Simulation summary

La2Ir4ZnGe3 [P-4m2], neutral H interstitial, 30-atom cell / r2SCAN / largest shift of a host atom: 0.136 Å